First-principles data

r2SCAN predicts that wurtzite Al0.67Sc0.33N with B on 16.7% of the cation sites ((0001) film at +1% biaxial strain, one quasi-random Al24Sc16B8N48 cell, uniform polarization reversal through the layered hexagonal structure) (remark: the same calculation in r2SCAN+rVV10 missed its lab check; real films switch at far lower fields) has an intrinsic coercive field for forward switching, from the steepest slope of the energy path of 37.4 MV/cm and a backward intrinsic coercive field (maximum-slope estimate from the switching path) of 24.6 MV/cm.

LDA predicts that silicon-doped Hf₀.₅Zr₀.₅O₂ in the polar Pca2_1 phase, Si on 6.25% of cation sites ((111) layer under equibiaxial strain of 0%, one Hf₁₅Zr₁₅Si₂O₆₄ special quasi-random cell, domain-wall-free switching through Pbcm with oxygen displaced across the cation layers) (remark: the same calculation in r2SCAN+rVV10 missed its lab check; real films switch at far lower fields) has an intrinsic coercive field for forward switching, from the steepest slope of the energy path of 17.9 MV/cm and a backward intrinsic coercive field (maximum-slope estimate from the switching path) of 23.0 MV/cm.

LDA gives the polar Pca2₁ phase of HfO₂ with 3.12 cat.% Mg and compensating vacancies on 1.56% of O sites ((001) layer under equibiaxial strain of -1%, one Hf₃₁MgO₆₃ special quasi-random cell, domain-wall-free switching through Pbcm with oxygen displaced across the cation layers) (remark: the same calculation in r2SCAN+rVV10 missed its lab check; real films switch at far lower fields) an intrinsic coercive field for forward switching, from the steepest slope of the energy path of 20.3 MV/cm and a backward intrinsic coercive field (maximum-slope estimate from the switching path) of 20.4 MV/cm.

PBEsol predicts that the polar Pca2₁ phase of HfO₂ with 3.12 cat.% Sr and compensating vacancies on 1.56% of O sites ((111) layer under equibiaxial strain of -3%, one Hf₃₁SrO₆₃ special quasi-random cell, domain-wall-free switching through Pbcm with oxygen displaced across the cation layers) (remark: the same calculation in r2SCAN+rVV10 missed its lab check; real films switch at far lower fields) has an intrinsic coercive field for forward switching, from the steepest slope of the energy path of 17.3 MV/cm and a backward intrinsic coercive field (maximum-slope estimate from the switching path) of 21.8 MV/cm.

r²SCAN+rVV10 gives In/Ta co-substituted Pca2₁ HfO₂ (In on 3.12% of cation sites, Ta on 3.12% of cation sites) (stress-free, single Hf₃₀InTaO₆₄ special quasirandom structure, collective polarization reversal through the nonpolar tetragonal intermediate) (remark: this method missed its lab check; real films switch at far lower fields) an intrinsic coercive field for forward switching, from the steepest slope of the energy path of 17.8 MV/cm and a backward intrinsic coercive field (maximum-slope estimate from the switching path) of 19.6 MV/cm.

r²SCAN+rVV10 predicts that cerium-doped Hf₀.₅Zr₀.₅O₂ in the polar Pca2_1 phase, Ce on 6.25% of cation sites ((001) film with εxx = εyy = 0% in the film plane, one Hf₁₅Zr₁₅Ce₂O₆₄ SQS supercell, homogeneous reversal, former spacer layers carrying the polarization afterwards and former polar layers acting as spacers) (remark: this method missed its lab check; real films switch at far lower fields) has an intrinsic coercive field for forward switching, from the steepest slope of the energy path of 12.3 MV/cm and a backward intrinsic coercive field (maximum-slope estimate from the switching path) of 12.2 MV/cm.

PBEsol predicts that w-GaN:Er with Er at 50% of cation sites (unstressed, one Ga₂₄Er₂₄N₄₈ SQS, uniform polarity inversion across the flat-layer hexagonal state) (remark: the same calculation in r2SCAN+rVV10 missed its lab check; real films switch at far lower fields) has an intrinsic coercive field for forward switching, from the steepest slope of the energy path of 11.6 MV/cm and a backward intrinsic coercive field (maximum-slope estimate from the switching path) of 12.0 MV/cm.

r2SCAN gives w-GaN:Y with Y at 8.33% of cation sites (Ga₄₄Y₄N₄₈ SQS (one configuration), (0001) film strained biaxially by +2%, homogeneous +P to -P or reverse switching through the layered hexagonal structure) (remark: the same calculation in r2SCAN+rVV10 missed its lab check; real films switch at far lower fields) an intrinsic coercive field for forward switching, from the steepest slope of the energy path of 34.7 MV/cm and a backward intrinsic coercive field (maximum-slope estimate from the switching path) of 34.6 MV/cm.

r2SCAN predicts that Y,Sc-codoped polar orthorhombic (Pca2_1) HfO₂ with Y on 6.25% and Sc on 6.25% of the cation sites and compensating vacancies on 3.12% of the O sites (unstressed, one Hf₂₈Y₂Sc₂O₆₂ SQS, uniform polarization inversion, SA-type oxygen displacement across the cation planes, Pbcm structure on the path) (remark: the same calculation in r2SCAN+rVV10 missed its lab check; real films switch at far lower fields) has an intrinsic coercive field for forward switching, from the steepest slope of the energy path of 21.2 MV/cm and a backward intrinsic coercive field (maximum-slope estimate from the switching path) of 23.2 MV/cm.

r2SCAN predicts that wurtzite AlN with Sc on 41.7% of the cation sites ((0001) film at 0% biaxial strain, one quasi-random Al28Sc20N48 cell, uniform polarization reversal through the layered hexagonal structure) (remark: the same calculation in r2SCAN+rVV10 missed its lab check; real films switch at far lower fields) has an intrinsic coercive field for forward switching, from the steepest slope of the energy path of 18.8 MV/cm and a backward intrinsic coercive field (maximum-slope estimate from the switching path) of 19.0 MV/cm.

LDA predicts that w-Al₀.₇₅Sc₀.₂₅N:Lu with Lu at 2.08% of cation sites (unstressed, one Al₃₅Sc₁₂LuN₄₈ SQS, uniform polarity inversion across the flat-layer hexagonal state) (remark: the same calculation in r2SCAN+rVV10 missed its lab check; real films switch at far lower fields) has an intrinsic coercive field for forward switching, from the steepest slope of the energy path of 12.9 MV/cm and a backward intrinsic coercive field (maximum-slope estimate from the switching path) of 12.3 MV/cm.

LDA predicts that polar orthorhombic (Pca21) Hf0.5Zr0.5O2 with Y on 6.25% of the cation sites and compensating vacancies on 1.56% of the O sites ((111) film at +1% biaxial strain, one quasi-random Hf15Zr15Y2O63 cell, uniform polarization reversal through the tetragonal structure) (remark: the same calculation in r2SCAN+rVV10 missed its lab check; real films switch at far lower fields) has an intrinsic coercive field for forward switching, from the steepest slope of the energy path of 9.8 MV/cm and a backward intrinsic coercive field (maximum-slope estimate from the switching path) of 8.1 MV/cm.

PBEsol predicts that Al/Nb co-substituted Pca2₁ HfO₂ (Al on 6.25% of cation sites, Nb on 6.25% of cation sites) (stress-free, single Hf₂₈Al₂Nb₂O₆₄ special quasirandom structure, collective polarization reversal through the nonpolar tetragonal intermediate) (remark: the same calculation in r2SCAN+rVV10 missed its lab check; the tetragonal structure is distorted; real films switch at far lower fields) has an intrinsic coercive field for forward switching, from the steepest slope of the energy path of 11.8 MV/cm and a backward intrinsic coercive field (maximum-slope estimate from the switching path) of 12.9 MV/cm.

PBEsol predicts that the ferroelectric orthorhombic phase of HfO₂ with 25% Zr on cation sites, the dopants filling neighbouring cation layers perpendicular to [010] one after another (free of stress, Hf₂₄Zr₈O₆₄ per cell, coherent 180° polarization switching through the tetragonal (t) phase) (remark: the same calculation in r2SCAN+rVV10 missed its lab check; real films switch at far lower fields) has an intrinsic coercive field for forward switching, from the steepest slope of the energy path of 16.4 MV/cm and a backward intrinsic coercive field (maximum-slope estimate from the switching path) of 16.3 MV/cm.

LDA predicts that Pca2₁ HfO₂ ((011) film, 0% biaxial strain, homogeneous switching with exchange of the polar and spacer layers) (remark: the same calculation in r2SCAN+rVV10 missed its lab check; real films switch at far lower fields) has an intrinsic coercive field for forward switching, from the steepest slope of the energy path of 19.0 MV/cm and a backward intrinsic coercive field (maximum-slope estimate from the switching path) of 19.0 MV/cm.

r²SCAN+rVV10 gives zinc- and titanium-codoped wurtzite Al₀.₆₇Sc₀.₃₃N, with 4.17% and 4.17% of cation sites occupied, respectively (unstressed, one Al₂₈Sc₁₆Ti₂Zn₂N₄₈ SQS, uniform polarity inversion across the flat-layer hexagonal state) (remark: this method missed its lab check; probably an upper bound; real films switch at far lower fields) an intrinsic coercive field for forward switching, from the steepest slope of the energy path of 9.5 MV/cm and a backward intrinsic coercive field (maximum-slope estimate from the switching path) of 8.6 MV/cm.